DFT results

According to LDA, In2CuMnS4 (Pmm2) (remark: doubtful: it includes the strain energy of another functional's geometry) has an E − E(I4̄2m ordering) of 9.953 meV atom⁻¹.